With r2SCAN, we obtain for CdSc₂SiO₆ (space group No. 146) (remark: doubtful: the result may have an error that comes from the set-up or the analysis) a mean distance from the Sc site to its first shell of neighbours of 2.130 Å.